Simulation summary

Calculations on the etch step (*O)3Si(CH3) + O(g) → (*O)3Si(CH2•) + OH(g) (O• taking H) on OH-covered SiO2 (101) surface (α-cristobalite model) with 4.9 (Si-O)3Si-OH groups per nm² (1.63 nm² supercell) with RPBE//r2SCAN+rVV10 (remark: not checked against measurements) yield a ΔE_ads before reaction (negative if bound) of -0.09 eV and a net reaction energy including product desorption, relative to the separated reactants of -0.14 eV.
With HSE06-D3(BJ)//r2SCAN+rVV10, we obtain for the reaction Si2H6(g) → SiH3* + SiH3* (dissociative adsorption) at two bonded surface atoms (bare Si and bare Si) on Si(110) surface with its remaining dangling bonds terminated by H (1.25 nm² supercell) (remark: not checked against measurements) an adsorption energy of the reactant before it reacts (negative values mean binding) of -0.63 eV and an energy of reaction, from isolated reactants to product of -2.76 eV.